Relaxed structures from a DFT study of Si at the Σ13 (431)[-111] symmetric tilt grain boundary in fcc Cu

They can include metastable forms and reference structures, such as a clean host or a free molecule. Learned potentials proposed many of the starting structures, and made any amorphous part.

A slab (203 Cu and 1 Si atoms), relaxed in r2SCAN with the first 30 atoms held:
204
Lattice="8.2576 5.2632 0 -2.0644 10.5264 0 0 0 36.46" pbc="T T F"
Cu -0.029 3.389 15.951
Cu 2.035 8.652 15.951
Cu 4.101 13.914 15.951
Cu 2.105 2.071 16.213
Cu 4.17 7.334 16.213
Cu 6.234 12.597 16.213
Cu 0.033 5.803 16.358
Cu 6.226 5.803 16.358
Cu 2.098 11.066 16.358
Cu -0.005 1.479 17.526
Cu 4.051 5.285 17.508
Cu 2.059 6.742 17.526
Cu -0.078 10.548 17.508
Cu 6.115 10.548 17.508
Cu 4.125 12.004 17.526
Cu 4.105 2.859 17.551
Cu 1.799 4.215 17.596
Cu -0.025 8.122 17.551
Cu 6.169 8.122 17.551
Cu 3.864 9.479 17.596
Cu 5.928 14.742 17.596
Cu 0.005 5.762 18.693
Cu 6.199 5.762 18.693
Cu 2.071 11.025 18.693
Cu 2.086 2.026 18.859
Cu 4.151 7.29 18.859
Cu 6.215 12.553 18.859
Cu -0.052 3.346 19.14
Cu 2.012 8.609 19.14
Cu 4.077 13.871 19.14
Cu 4.145 11.61 6.189
Cu 4.262 4.735 6.468
Cu 0.033 10.069 6.497
Cu 6.19 10.121 6.455
Cu -0.002 3.421 6.788
Cu 2.083 8.664 6.782
Si 4.185 13.939 6.785
Cu 6.217 12.554 7.035
Cu 2.056 1.974 7.097
Cu 4.129 7.203 7.08
Cu 0.006 5.828 7.386
Cu 6.23 5.817 7.363
Cu 2.059 11.064 7.392
Cu 2.089 4.4 7.692
Cu 4.127 9.646 7.703
Cu 6.189 14.932 7.708
Cu 4.143 2.922 8.05
Cu 6.184 8.216 8.034
Cu 0.006 8.214 8.066
Cu -0.004 1.553 8.407
Cu 2.065 6.802 8.395
Cu 4.119 12.096 8.533
Cu 4.121 5.407 8.798
Cu -0.011 10.68 8.818
Cu 6.197 10.684 8.807
Cu 0.014 3.993 9.143
Cu 6.212 3.992 9.172
Cu 2.082 9.247 9.163
Cu 2.081 2.587 9.505
Cu 4.143 7.842 9.494
Cu 6.218 13.112 9.516
Cu 0.027 6.423 9.838
Cu 6.217 6.424 9.829
Cu 2.068 11.671 9.872
Cu 2.083 5.006 10.197
Cu 4.149 10.259 10.213
Cu 6.213 15.545 10.209
Cu 4.144 3.578 10.527
Cu 0.016 8.85 10.535
Cu 6.207 8.845 10.514
Cu 0.022 2.177 10.903
Cu 2.089 7.428 10.9
Cu 4.148 12.694 10.951
Cu 4.159 6.016 11.235
Cu 6.22 11.286 11.247
Cu 0.02 11.288 11.26
Cu 0.024 4.593 11.58
Cu 6.22 4.596 11.596
Cu 2.085 9.848 11.601
Cu 2.076 3.185 11.969
Cu 4.141 8.438 11.966
Cu 6.204 13.714 11.968
Cu 0.032 7.028 12.29
Cu 6.226 7.028 12.284
Cu 2.091 12.289 12.308
Cu 0.039 0.356 12.671
Cu 2.107 5.615 12.664
Cu 4.166 10.868 12.675
Cu 6.207 9.44 12.943
Cu 4.144 4.176 12.95
Cu 0.011 9.439 12.957
Cu 0.019 2.778 13.398
Cu 2.084 8.034 13.395
Cu 4.148 13.303 13.415
Cu 2.106 1.382 13.72
Cu 4.175 6.641 13.706
Cu 6.235 11.909 13.712
Cu 0.047 5.196 14.003
Cu 6.24 5.199 14.011
Cu 2.108 10.454 14.014
Cu 2.053 3.8 14.462
Cu 4.118 9.057 14.465
Cu 6.181 14.326 14.462
Cu 0.029 7.639 14.768
Cu 6.223 7.641 14.766
Cu 2.094 12.904 14.777
Cu 0.073 0.945 15.135
Cu 2.14 6.209 15.131
Cu 4.205 11.466 15.136
Cu 4.162 4.748 15.292
Cu 0.03 10.009 15.297
Cu 6.228 10.009 15.29
Cu 4.115 4.694 19.724
Cu -0.014 9.956 19.724
Cu 6.18 9.956 19.724
Cu 0.04 0.891 19.915
Cu 2.105 6.154 19.915
Cu 4.169 11.419 19.912
Cu 0.002 7.59 20.292
Cu 6.196 7.591 20.294
Cu 2.067 12.855 20.291
Cu 2.022 3.751 20.605
Cu 4.086 9.015 20.599
Cu 6.15 14.278 20.6
Cu 0.004 5.143 21.044
Cu 6.197 5.145 21.045
Cu 2.068 10.408 21.044
Cu 2.072 1.325 21.337
Cu 4.136 6.588 21.339
Cu 6.202 11.851 21.337
Cu -0.009 2.72 21.667
Cu 2.055 7.985 21.663
Cu 4.119 13.249 21.666
Cu 4.112 4.127 22.09
Cu -0.019 9.39 22.085
Cu 6.175 9.39 22.091
Cu 0.004 0.298 22.387
Cu 2.069 5.561 22.386
Cu 4.133 10.827 22.38
Cu -0.002 6.973 22.756
Cu 6.19 6.974 22.761
Cu 2.062 12.239 22.758
Cu 2.047 3.129 23.092
Cu 4.111 8.394 23.086
Cu 6.176 13.656 23.087
Cu -0.009 4.537 23.462
Cu 6.184 4.541 23.465
Cu 2.054 9.804 23.462
Cu 4.122 5.966 23.803
Cu -0.007 11.229 23.797
Cu 6.187 11.231 23.799
Cu -0.01 2.116 24.143
Cu 2.055 7.382 24.137
Cu 4.12 12.648 24.141
Cu 4.115 3.534 24.52
Cu -0.016 8.794 24.509
Cu 6.177 8.793 24.518
Cu 2.056 4.953 24.849
Cu 4.117 10.219 24.84
Cu 6.181 15.477 24.85
Cu -0.009 6.366 25.202
Cu 6.182 6.364 25.216
Cu 2.052 11.632 25.205
Cu 4.11 7.785 25.55
Cu 2.047 2.516 25.558
Cu 6.177 13.047 25.554
Cu -0.018 3.934 25.912
Cu 6.176 3.942 25.917
Cu 2.046 9.198 25.907
Cu 4.122 5.365 26.264
Cu -0.022 10.619 26.251
Cu 6.176 10.622 26.254
Cu -0.021 1.511 26.6
Cu 2.054 6.779 26.598
Cu 4.116 12.044 26.599
Cu -0.022 8.193 26.944
Cu 6.168 8.182 26.95
Cu 4.11 2.931 26.954
Cu 2.043 4.339 27.285
Cu 4.11 9.608 27.28
Cu 6.159 14.868 27.296
Cu -0.032 5.764 27.635
Cu 2.026 11.02 27.632
Cu 6.16 5.739 27.719
Cu 2.029 1.885 28.049
Cu 4.101 7.149 28.047
Cu 6.157 12.411 28.046
Cu -0.03 3.294 28.389
Cu 2.033 8.561 28.383
Cu 4.1 13.857 28.394
Cu 4.109 4.741 28.712
Cu -0.023 10.007 28.733
Cu 6.171 10.021 28.73
Cu -0.032 0.888 29.017
Cu 4.109 11.45 29.048
Cu 2.058 6.17 29.051
Cu 6.168 7.616 29.327
Cu 2.035 12.84 29.344
Cu -0.011 7.577 29.359
Cu 2.057 3.752 29.646
Cu 4.11 9.025 29.642
Cu 6.203 14.257 29.621
Cu 0.023 5.152 29.951
Cu 2.078 10.421 29.951

A slab (204 Cu atoms), relaxed in r2SCAN with the first 30 atoms held:
204
Lattice="8.2576 5.2632 0 -2.0644 10.5264 0 0 0 36.46" pbc="T T F"
Cu -0.029 3.389 15.951
Cu 2.035 8.652 15.951
Cu 4.101 13.914 15.951
Cu 2.105 2.071 16.213
Cu 4.17 7.334 16.213
Cu 6.234 12.597 16.213
Cu 0.033 5.803 16.358
Cu 6.226 5.803 16.358
Cu 2.098 11.066 16.358
Cu -0.005 1.479 17.526
Cu 4.051 5.285 17.508
Cu 2.059 6.742 17.526
Cu -0.078 10.548 17.508
Cu 6.115 10.548 17.508
Cu 4.125 12.004 17.526
Cu 4.105 2.859 17.551
Cu 1.799 4.215 17.596
Cu -0.025 8.122 17.551
Cu 6.169 8.122 17.551
Cu 3.864 9.479 17.596
Cu 5.928 14.742 17.596
Cu 0.005 5.762 18.693
Cu 6.199 5.762 18.693
Cu 2.071 11.025 18.693
Cu 2.086 2.026 18.859
Cu 4.151 7.29 18.859
Cu 6.215 12.553 18.859
Cu -0.052 3.346 19.14
Cu 2.012 8.609 19.14
Cu 4.077 13.871 19.14
Cu 4.187 11.48 6.169
Cu 4.178 4.799 6.488
Cu 0.033 10.073 6.493
Cu 6.217 10.088 6.467
Cu 0.007 3.407 6.792
Cu 2.085 8.674 6.783
Cu 4.145 13.9 6.766
Cu 2.062 1.974 7.091
Cu 4.137 7.218 7.09
Cu 6.218 12.517 7.059
Cu 0.016 5.82 7.391
Cu 6.212 5.809 7.389
Cu 2.074 11.087 7.372
Cu 2.071 4.395 7.714
Cu 4.134 9.622 7.73
Cu 6.2 14.921 7.725
Cu 4.122 2.947 8.055
Cu 0.003 8.213 8.057
Cu 6.195 8.211 8.055
Cu -0.002 1.537 8.399
Cu 2.067 6.806 8.398
Cu 4.125 12.089 8.486
Cu 4.126 5.409 8.808
Cu 0 10.679 8.814
Cu 6.204 10.677 8.823
Cu 0.014 3.988 9.15
Cu 6.211 3.999 9.157
Cu 2.075 9.249 9.162
Cu 2.073 2.582 9.509
Cu 4.139 7.842 9.51
Cu 6.213 13.113 9.513
Cu 0.028 6.428 9.838
Cu 6.218 6.424 9.841
Cu 2.078 11.681 9.853
Cu 2.083 5.008 10.201
Cu 4.147 10.264 10.212
Cu 6.212 15.537 10.208
Cu 4.144 3.579 10.524
Cu 0.014 8.847 10.533
Cu 6.205 8.843 10.528
Cu 0.019 2.172 10.903
Cu 2.086 7.43 10.909
Cu 4.151 12.7 10.919
Cu 4.156 6.019 11.244
Cu 0.024 11.286 11.253
Cu 6.221 11.288 11.254
Cu 0.023 4.595 11.582
Cu 6.217 4.595 11.593
Cu 2.087 9.854 11.595
Cu 2.076 3.184 11.968
Cu 4.139 8.444 11.972
Cu 6.206 13.713 11.975
Cu 0.031 7.028 12.294
Cu 6.225 7.027 12.296
Cu 2.096 12.29 12.3
Cu 0.04 0.355 12.669
Cu 2.105 5.615 12.668
Cu 4.169 10.877 12.67
Cu 4.142 4.176 12.95
Cu 6.206 9.44 12.95
Cu 0.012 9.441 12.955
Cu 0.019 2.779 13.395
Cu 2.083 8.038 13.399
Cu 4.149 13.304 13.401
Cu 2.108 1.383 13.716
Cu 4.173 6.643 13.712
Cu 6.237 11.91 13.719
Cu 0.047 5.195 14.007
Cu 6.24 5.196 14.011
Cu 2.11 10.457 14.011
Cu 2.053 3.799 14.463
Cu 4.117 9.061 14.464
Cu 6.181 14.327 14.469
Cu 0.03 7.64 14.769
Cu 6.224 7.641 14.77
Cu 2.095 12.903 14.772
Cu 0.074 0.947 15.131
Cu 2.14 6.208 15.132
Cu 4.204 11.47 15.132
Cu 4.162 4.746 15.292
Cu 0.032 10.009 15.295
Cu 6.226 10.009 15.291
Cu 4.115 4.693 19.725
Cu -0.013 9.957 19.724
Cu 6.18 9.956 19.724
Cu 0.041 0.891 19.916
Cu 2.105 6.153 19.914
Cu 4.169 11.419 19.913
Cu 0.002 7.59 20.291
Cu 6.196 7.59 20.294
Cu 2.067 12.853 20.293
Cu 2.022 3.75 20.606
Cu 4.087 9.015 20.601
Cu 6.151 14.278 20.6
Cu 0.005 5.142 21.045
Cu 6.198 5.144 21.045
Cu 2.069 10.407 21.045
Cu 2.074 1.324 21.338
Cu 4.137 6.587 21.339
Cu 6.202 11.85 21.338
Cu -0.009 2.719 21.668
Cu 2.055 7.984 21.663
Cu 4.12 13.248 21.667
Cu 4.112 4.127 22.09
Cu -0.018 9.389 22.086
Cu 6.176 9.389 22.09
Cu 0.005 0.297 22.388
Cu 2.069 5.56 22.385
Cu 4.134 10.826 22.38
Cu -0.002 6.972 22.756
Cu 6.191 6.973 22.761
Cu 2.064 12.238 22.759
Cu 2.049 3.128 23.092
Cu 4.112 8.393 23.086
Cu 6.177 13.655 23.087
Cu -0.008 4.536 23.464
Cu 6.186 4.54 23.465
Cu 2.056 9.802 23.464
Cu 4.124 5.965 23.803
Cu -0.005 11.228 23.798
Cu 6.188 11.229 23.8
Cu -0.009 2.115 24.144
Cu 2.056 7.381 24.137
Cu 4.122 12.646 24.142
Cu 4.116 3.532 24.52
Cu -0.014 8.792 24.509
Cu 6.179 8.792 24.518
Cu 2.058 4.951 24.849
Cu 4.119 10.217 24.841
Cu 6.183 15.476 24.851
Cu -0.007 6.364 25.203
Cu 6.184 6.362 25.217
Cu 2.055 11.631 25.206
Cu 2.049 2.515 25.558
Cu 4.112 7.783 25.55
Cu 6.179 13.046 25.554
Cu -0.016 3.932 25.913
Cu 6.178 3.941 25.917
Cu 2.049 9.196 25.909
Cu 4.124 5.363 26.264
Cu -0.02 10.616 26.253
Cu 6.178 10.62 26.255
Cu -0.019 1.509 26.601
Cu 2.056 6.777 26.599
Cu 4.119 12.042 26.6
Cu -0.02 8.191 26.945
Cu 4.113 2.929 26.955
Cu 6.17 8.18 26.95
Cu 2.045 4.338 27.285
Cu 4.112 9.606 27.281
Cu 6.161 14.866 27.296
Cu -0.031 5.761 27.636
Cu 2.028 11.018 27.634
Cu 6.162 5.736 27.72
Cu 2.031 1.883 28.048
Cu 4.104 7.147 28.048
Cu 6.159 12.409 28.047
Cu -0.028 3.292 28.39
Cu 2.035 8.559 28.384
Cu 4.102 13.854 28.394
Cu 4.111 4.738 28.712
Cu -0.02 10.005 28.734
Cu 6.174 10.018 28.732
Cu -0.029 0.886 29.018
Cu 4.112 11.447 29.05
Cu 2.059 6.167 29.052
Cu 6.17 7.613 29.328
Cu 2.037 12.838 29.345
Cu -0.009 7.574 29.36
Cu 2.059 3.749 29.647
Cu 4.113 9.022 29.643
Cu 6.206 14.255 29.621
Cu 0.025 5.15 29.953
Cu 2.081 10.418 29.952

A slab (204 Cu and 1 Si atoms), relaxed in r2SCAN with the first 30 atoms held:
205
Lattice="8.2576 5.2632 0 -2.0644 10.5264 0 0 0 36.46" pbc="T T F"
Cu -0.029 3.389 15.951
Cu 2.035 8.652 15.951
Cu 4.101 13.914 15.951
Cu 2.105 2.071 16.213
Cu 4.17 7.334 16.213
Cu 6.234 12.597 16.213
Cu 0.033 5.803 16.358
Cu 6.226 5.803 16.358
Cu 2.098 11.066 16.358
Cu -0.005 1.479 17.526
Cu 4.051 5.285 17.508
Cu 2.059 6.742 17.526
Cu -0.078 10.548 17.508
Cu 6.115 10.548 17.508
Cu 4.125 12.004 17.526
Cu 4.105 2.859 17.551
Cu 1.799 4.215 17.596
Cu -0.025 8.122 17.551
Cu 6.169 8.122 17.551
Cu 3.864 9.479 17.596
Cu 5.928 14.742 17.596
Cu 0.005 5.762 18.693
Cu 6.199 5.762 18.693
Cu 2.071 11.025 18.693
Cu 2.086 2.026 18.859
Cu 4.151 7.29 18.859
Cu 6.215 12.553 18.859
Cu -0.052 3.346 19.14
Cu 2.012 8.609 19.14
Cu 4.077 13.871 19.14
Cu 4.168 4.812 6.502
Cu 0.04 10.075 6.501
Cu 6.233 10.075 6.5
Cu 0.013 3.402 6.797
Cu 2.078 8.665 6.797
Cu 4.142 13.929 6.798
Cu 2.067 1.975 7.096
Cu 4.132 7.239 7.097
Cu 6.197 12.502 7.097
Cu 0.014 5.822 7.394
Cu 6.208 5.823 7.394
Cu 2.078 11.085 7.395
Cu 2.068 4.394 7.724
Cu 4.133 9.657 7.725
Cu 6.198 14.921 7.724
Cu 4.124 2.949 8.062
Cu -0.004 8.212 8.061
Cu 6.189 8.213 8.062
Cu -0.002 1.539 8.405
Cu 2.062 6.801 8.405
Cu 4.127 12.065 8.405
Cu 4.124 5.417 8.817
Cu -0.005 10.68 8.817
Cu 6.188 10.68 8.817
Cu 0.011 3.989 9.158
Cu 6.204 3.989 9.158
Cu 2.075 9.252 9.158
Cu 2.071 2.583 9.514
Cu 4.136 7.847 9.515
Cu 6.2 13.111 9.514
Cu 0.022 6.426 9.844
Cu 6.215 6.427 9.844
Cu 2.086 11.689 9.845
Cu 2.079 5.01 10.208
Cu 4.144 10.273 10.208
Cu 6.209 15.537 10.209
Cu 4.139 3.583 10.531
Cu 0.01 8.846 10.531
Cu 6.203 8.847 10.531
Cu 0.018 2.171 10.908
Cu 2.082 7.434 10.909
Cu 4.146 12.697 10.908
Cu 4.153 6.024 11.252
Cu 0.024 11.287 11.251
Cu 6.217 11.288 11.25
Cu 0.02 4.595 11.589
Cu 6.213 4.595 11.588
Cu 2.085 9.858 11.589
Cu 2.073 3.185 11.972
Cu 4.137 8.448 11.973
Cu 6.201 13.712 11.972
Cu 0.03 7.028 12.299
Cu 6.223 7.029 12.298
Cu 2.094 12.291 12.299
Cu 0.038 0.354 12.67
Cu 2.103 5.617 12.669
Cu 4.167 10.881 12.67
Cu 4.139 4.178 12.954
Cu 0.011 9.441 12.953
Cu 6.204 9.442 12.953
Cu 0.018 2.778 13.397
Cu 2.082 8.042 13.397
Cu 4.146 13.305 13.397
Cu 2.106 1.383 13.715
Cu 4.171 6.646 13.716
Cu 6.235 11.91 13.714
Cu 0.046 5.195 14.009
Cu 6.239 5.195 14.009
Cu 2.11 10.458 14.01
Cu 2.051 3.8 14.466
Cu 4.116 9.063 14.466
Cu 6.18 14.326 14.466
Cu 0.029 7.641 14.772
Cu 6.223 7.641 14.772
Cu 2.094 12.903 14.772
Cu 0.074 0.946 15.133
Cu 2.138 6.209 15.131
Cu 4.203 11.472 15.132
Cu 4.16 4.746 15.294
Cu 0.032 10.01 15.294
Cu 6.226 10.011 15.293
Cu 4.114 4.691 19.723
Cu -0.014 9.958 19.723
Cu 6.178 9.96 19.725
Cu 0.04 0.895 19.915
Cu 2.104 6.155 19.911
Cu 4.167 11.424 19.916
Cu -0.001 7.594 20.29
Cu 6.194 7.594 20.291
Cu 2.065 12.853 20.296
Cu 2.019 3.752 20.6
Cu 4.084 9.021 20.593
Cu 6.148 14.282 20.601
Cu 0 5.147 21.04
Cu 6.195 5.148 21.048
Cu 2.066 10.41 21.044
Cu 2.069 1.327 21.339
Cu 4.134 6.59 21.333
Cu 6.197 11.856 21.336
Cu -0.014 2.725 21.669
Cu 2.051 7.988 21.66
Cu 4.115 13.255 21.673
Cu 4.107 4.127 22.088
Cu -0.022 9.396 22.091
Cu 6.17 9.398 22.09
Cu -0.002 0.305 22.392
Cu 2.062 5.564 22.379
Cu 4.129 10.834 22.383
Cu -0.009 6.98 22.753
Cu 6.184 6.982 22.76
Cu 2.06 12.237 22.767
Cu 2.042 3.128 23.09
Cu 4.106 8.399 23.071
Cu 6.171 13.663 23.089
Cu -0.016 4.545 23.459
Cu 6.178 4.546 23.474
Cu 2.051 9.807 23.466
Cu 4.114 5.963 23.794
Cu -0.011 11.234 23.805
Cu 6.18 11.24 23.799
Cu -0.015 2.126 24.148
Cu 2.045 7.386 24.131
Cu 4.116 12.652 24.155
Cu 4.109 3.529 24.519
Cu -0.021 8.802 24.517
Cu 6.172 8.806 24.517
Cu 2.045 4.951 24.834
Cu 4.115 10.225 24.841
Cu 6.176 15.485 24.856
Cu -0.024 6.376 25.199
Cu 6.176 6.376 25.211
Cu 2.05 11.631 25.222
Cu 4.105 7.788 25.514
Cu 2.045 2.522 25.562
Cu 6.172 13.06 25.561
Cu -0.022 3.949 25.909
Cu 6.169 3.943 25.93
Cu 2.042 9.202 25.916
Cu 4.106 5.354 26.251
Cu -0.025 10.627 26.267
Cu 6.17 10.64 26.256
Cu -0.016 1.522 26.609
Cu 2.026 6.769 26.576
Cu 4.109 12.048 26.619
Cu 4.103 2.935 26.969
Cu -0.023 8.205 26.962
Cu 6.178 8.206 26.95
Cu 2.041 4.344 27.283
Cu 4.107 9.616 27.274
Cu 6.166 14.88 27.304
Cu -0.051 5.773 27.64
Cu 6.156 5.778 27.65
Cu 2.015 11.026 27.656
Cu 4.078 7.194 27.927
Cu 2.024 1.898 28.063
Cu 6.148 12.438 28.053
Cu -0.034 3.312 28.386
Cu 2.04 8.546 28.402
Cu 4.079 13.839 28.418
Cu 4.086 4.742 28.755
Cu -0.017 10.022 28.765
Cu 6.149 10.028 28.751
Cu -0.037 0.925 29.063
Cu 2.017 6.159 29.058
Cu 4.122 11.437 29.085
Cu -0.048 7.594 29.362
Cu 6.179 7.65 29.427
Cu 2.025 12.824 29.377
Cu 2.04 3.761 29.67
Si 4.145 9.04 29.672
Cu 6.149 14.311 29.662
Cu -0.006 5.161 29.962
Cu 6.151 5.217 30.001
Cu 2.156 10.357 29.985
Cu 4.104 6.71 30.266

A slab (204 Cu and 1 Si atoms), relaxed in r2SCAN with the first 30 atoms held:
205
Lattice="8.2576 5.2632 0 -2.0644 10.5264 0 0 0 36.46" pbc="T T F"
Cu -0.029 3.389 15.951
Cu 2.035 8.652 15.951
Cu 4.101 13.914 15.951
Cu 2.105 2.071 16.213
Cu 4.17 7.334 16.213
Cu 6.234 12.597 16.213
Cu 0.033 5.803 16.358
Cu 6.226 5.803 16.358
Cu 2.098 11.066 16.358
Cu -0.005 1.479 17.526
Cu 4.051 5.285 17.508
Cu 2.059 6.742 17.526
Cu -0.078 10.548 17.508
Cu 6.115 10.548 17.508
Cu 4.125 12.004 17.526
Cu 4.105 2.859 17.551
Cu 1.799 4.215 17.596
Cu -0.025 8.122 17.551
Cu 6.169 8.122 17.551
Cu 3.864 9.479 17.596
Cu 5.928 14.742 17.596
Cu 0.005 5.762 18.693
Cu 6.199 5.762 18.693
Cu 2.071 11.025 18.693
Cu 2.086 2.026 18.859
Cu 4.151 7.29 18.859
Cu 6.215 12.553 18.859
Cu -0.052 3.346 19.14
Cu 2.012 8.609 19.14
Cu 4.077 13.871 19.14
Si 4.282 11.496 6.245
Cu 6.207 10.108 6.439
Cu 4.174 4.786 6.487
Cu 0.042 10.078 6.5
Cu 4.121 13.841 6.747
Cu 0.002 3.419 6.787
Cu 2.068 8.653 6.79
Cu 6.246 12.541 7.045
Cu 2.066 1.981 7.089
Cu 4.135 7.205 7.095
Cu 2.134 11.12 7.286
Cu 0.023 5.826 7.388
Cu 6.207 5.787 7.384
Cu 2.067 4.4 7.714
Cu 4.128 9.621 7.711
Cu 6.193 14.926 7.723
Cu 6.194 8.21 8.038
Cu 4.107 2.956 8.082
Cu 0.01 8.222 8.068
Cu -0.007 1.541 8.39
Cu 2.071 6.809 8.408
Cu 4.124 12.094 8.557
Cu 4.129 5.403 8.808
Cu 0.017 10.691 8.801
Cu 6.199 10.682 8.817
Cu 0.006 3.992 9.143
Cu 6.212 3.998 9.153
Cu 2.08 9.263 9.158
Cu 2.066 2.583 9.51
Cu 4.142 7.841 9.505
Cu 6.217 13.12 9.508
Cu 0.025 6.429 9.839
Cu 6.218 6.428 9.835
Cu 2.069 11.679 9.858
Cu 2.084 5.009 10.2
Cu 4.147 10.255 10.223
Cu 6.218 15.545 10.2
Cu 4.147 3.575 10.532
Cu 6.205 8.845 10.522
Cu 0.016 8.854 10.533
Cu 0.018 2.174 10.898
Cu 2.085 7.433 10.907
Cu 4.151 12.707 10.952
Cu 4.157 6.018 11.242
Cu 0.02 11.287 11.255
Cu 6.221 11.29 11.252
Cu 0.022 4.595 11.578
Cu 6.224 4.6 11.589
Cu 2.085 9.853 11.598
Cu 2.076 3.186 11.969
Cu 4.139 8.439 11.973
Cu 6.209 13.715 11.968
Cu 0.032 7.03 12.293
Cu 6.226 7.029 12.29
Cu 2.093 12.288 12.305
Cu 0.04 0.357 12.668
Cu 2.105 5.615 12.666
Cu 4.168 10.875 12.673
Cu 4.146 4.175 12.95
Cu 0.013 9.44 12.957
Cu 6.207 9.44 12.951
Cu 0.018 2.78 13.394
Cu 2.084 8.037 13.399
Cu 4.149 13.309 13.416
Cu 2.106 1.384 13.716
Cu 4.174 6.641 13.709
Cu 6.237 11.912 13.716
Cu 0.046 5.198 14.001
Cu 6.241 5.2 14.008
Cu 2.109 10.456 14.014
Cu 2.052 3.8 14.463
Cu 4.118 9.061 14.467
Cu 6.182 14.329 14.466
Cu 0.031 7.641 14.773
Cu 6.224 7.641 14.771
Cu 2.093 12.903 14.774
Cu 0.074 0.947 15.132
Cu 2.14 6.208 15.133
Cu 4.204 11.469 15.133
Cu 4.162 4.747 15.293
Cu 0.031 10.011 15.296
Cu 6.229 10.011 15.293
Cu 4.114 4.695 19.725
Cu -0.015 9.956 19.723
Cu 6.178 9.956 19.724
Cu 0.04 0.892 19.914
Cu 2.104 6.156 19.915
Cu 4.169 11.418 19.912
Cu 0.002 7.59 20.293
Cu 6.195 7.59 20.292
Cu 2.065 12.854 20.292
Cu 2.021 3.752 20.602
Cu 4.085 9.015 20.602
Cu 6.15 14.278 20.603
Cu 0.003 5.145 21.044
Cu 6.196 5.144 21.044
Cu 2.067 10.407 21.044
Cu 2.071 1.325 21.338
Cu 4.136 6.589 21.339
Cu 6.2 11.851 21.338
Cu -0.01 2.722 21.667
Cu 2.053 7.985 21.667
Cu 4.118 13.248 21.665
Cu 4.109 4.127 22.088
Cu -0.02 9.391 22.088
Cu 6.174 9.39 22.088
Cu 0.003 0.299 22.385
Cu 2.067 5.562 22.385
Cu 4.131 10.825 22.384
Cu -0.004 6.975 22.759
Cu 6.189 6.975 22.758
Cu 2.06 12.237 22.758
Cu 2.045 3.13 23.089
Cu 4.11 8.393 23.089
Cu 6.175 13.656 23.09
Cu -0.011 4.541 23.464
Cu 6.182 4.54 23.464
Cu 2.053 9.803 23.464
Cu 4.12 5.967 23.8
Cu -0.009 11.23 23.801
Cu 6.184 11.23 23.8
Cu -0.011 2.119 24.142
Cu 2.054 7.383 24.142
Cu 4.118 12.646 24.141
Cu 4.112 3.531 24.514
Cu -0.017 8.796 24.514
Cu 6.176 8.795 24.515
Cu 2.051 4.953 24.848
Cu 4.115 10.217 24.847
Cu 6.18 15.48 24.848
Cu -0.012 6.369 25.208
Cu 6.181 6.368 25.208
Cu 2.052 11.631 25.208
Cu 2.046 2.519 25.556
Cu 4.11 7.782 25.556
Cu 6.174 13.046 25.556
Cu -0.02 3.937 25.913
Cu 6.173 3.936 25.914
Cu 2.044 9.199 25.914
Cu 4.109 5.359 26.256
Cu -0.02 10.623 26.257
Cu 6.173 10.623 26.256
Cu -0.013 1.516 26.605
Cu 2.051 6.779 26.604
Cu 4.115 12.042 26.603
Cu 4.104 2.93 26.951
Cu -0.025 8.194 26.952
Cu 6.168 8.194 26.952
Cu 2.043 4.34 27.289
Cu 4.107 9.604 27.288
Cu 6.171 14.867 27.289
Cu -0.038 5.763 27.641
Cu 6.155 5.763 27.641
Cu 2.026 11.026 27.641
Cu 2.029 1.887 28.056
Cu 4.093 7.15 28.055
Cu 6.158 12.414 28.056
Cu -0.036 3.299 28.391
Cu 2.028 8.562 28.392
Cu 4.092 13.825 28.391
Cu 4.101 4.743 28.734
Cu -0.028 10.006 28.736
Cu 6.165 10.007 28.734
Cu -0.02 0.908 29.057
Cu 2.044 6.171 29.056
Cu 4.108 11.434 29.055
Cu -0.028 7.586 29.363
Cu 6.166 7.586 29.363
Cu 2.037 12.849 29.363
Cu 2.043 3.753 29.655
Cu 4.108 9.017 29.653
Cu 6.173 14.279 29.655
Cu 0.007 5.158 29.958
Cu 6.201 5.158 29.957
Cu 2.072 10.421 29.958
